{"compound": "BaSr5Zn6(CN2)12", "space_group": "C222, no. 21", "method": "HSEsol", "formation energy [eV atom⁻¹]": -0.47}